First-principles data

Crystal; Symmetry; Theory; Remark; Highest zone-center phonon frequency [cm-1]
TiCu3; Fm-3m; EAM (force field); without LO-TO splitting; 263
V5Al4 intermetallic; I4/mmm, No. 139; MACE-MPA-0 (machine-learned potential); without LO-TO splitting; 301